{"formula": "gas-phase reaction NH2Cl → NH2 + Cl", "xc": "ωB97M(2)//PBE0-D3(BJ)", "remark": "not checked against measurements", "DH_298 (bond dissociation enthalpy) [kJ mol⁻¹]": 255.5}